crystal  symmetry  system  method  remark  result
4H-silicon carbide  P63mc  C interstitial next to P substituting for Si, in its lowest form at each charge  HSE06  the spin is unsure; it may have changed its form; not checked against measurements  transition level above the valence band top at -2% biaxial strain in the (001) plane (+1/0) 1.784 eV
RhCl3* → RhCl2* + Cl* on Rh(111) already carrying 9.9 × 10¹⁴ Si adatoms/cm²  -  1.01 nm² cell  rev-vdW-DF2  this method missed its lab check on clean surfaces' barriers; the clean surface's value is doubtful  energy of the transition state less that on the clean surface, both relative to the gas -1.76 eV
hydroxylated α-Al2O3 (0001) with a bridging OH density of 15.3 nm⁻²  -  reaction O-H* + AlMeCl2 → O-AlCl2* + CH4 (first ligand exchange), 1.37 nm² cell  r2SCAN+rVV10  -  H-C distance at the transition state (a bond that the reaction forms) 1.48 Å; Al-O distance at the transition state (a bond that the reaction forms) 1.99 Å; O-H distance at the transition state (a bond that the reaction breaks) 1.18 Å; Al-C distance at the transition state (a bond that the reaction breaks) 2.12 Å; lower bound on the transition state's imaginary frequency 1108 cm-1
heavily germanium-doped GaP (F-43m, 1.5×10²¹ dopant atoms/cm³ on 6.25% of the phosphorus sites)  -  periodic array of neutral dopants, at the undoped r2SCAN lattice, no spin-orbit coupling  LAK on r2SCAN geometries  not checked against measurements  Fermi level below the valence band edge (undoped host with as many holes in rigid bands) 0.324 eV; density of states at the Fermi level (undoped host with as many holes in rigid bands) 7.6e+21 per eV per cm³
amorphous In-Ga oxide (In:Ga = 3:1)  -  O atom (bonded to 1 In and 2 Ga; 3.66 Å from the defect) at an O vacancy (charge 0; the missing O was bonded to 4 In; nearest metals In at 1.8 Å, In at 2.0 Å, In at 2.4 Å, In at 2.6 Å and In at 3.3 Å)  r2SCAN  not checked against measurements; a learned potential made the glass; it may ionize in a larger cell; with the core hole its sign may differ  initial-state O 1s binding-energy shift (relative to its element's mean in the defect-free film) -0.10 eV; initial-state O 1s binding-energy shift (relative to the same atom without the defect) -0.11 eV
bare Ge(100), with buckled dimers (p(2×2))  -  Cl atom (in Cl2P; bonded to P; one of 2 alike) of reacted PCl3 (split into Cl2P (on Ge) and Cl (on Ge)), coverage 0.78 per nm²  r2SCAN on r2SCAN+rVV10 geometries  other products may be lower  Bader charge of Cl (ground state) -0.57 e; range of the initial-state Cl 2p3/2 shifts over the like atoms (highest less lowest) 0.11 eV
amorphous 1:1:4 indium-gallium-zinc oxide  -  O atom (bonded to 4 Zn; 2.99 Å from the defect) at interstitial H (charge -1; as a hydroxyl; nearest metals Zn at 2.3 Å, Zn at 2.5 Å, Zn at 2.5 Å, Zn at 2.6 Å and Zn at 2.9 Å)  r2SCAN  not checked against measurements; a learned potential made the glass; metals trap two of the electrons, and in HSE06 such forms are almost never as stable as charge +1; includes a lasting rearrangement of the glass; without the cell's charged background, about 0.2 eV higher per unit of positive charge; with the core hole its sign may differ  initial-state O 1s binding-energy shift (relative to its element's mean in the defect-free film) 0.26 eV; initial-state O 1s binding-energy shift (relative to the same atom without the defect) -0.23 eV
GeH2(GeH3)-GeH3 as a germanium cluster model, Ge-Ge bond oxidized by H2O2(aq) with HF(aq)  -  3 further explicit waters, etchant at 1 mol/L, its parts already together, one-step oxidation  PBE0-D3(BJ)/SMD//B3LYP-D4  this method missed its lab check; B3LYP-D4 and ωB97M-V disagree, so the saddle may be misplaced; ωB97M-V's barriers for Ge and SiGe are far above those from measured etch rates  log10 of the Eyring rate per bond in s⁻¹ (25 °C, 1 mol/L of preassociated etchant) -12.1